Computed values

Calculations on Ba2GaSb2 in Ibam with r2SCAN+rVV10 yield an interband ε2 (0.5 eV) of 6.2, an interband ε2 (0.75 eV) of 10, an interband ε2 (1 eV) of 10, an interband ε2 (1.25 eV) of 7.0, an interband ε2 (1.5 eV) of 6.6 and an interband ε2 (2 eV) of 8.9.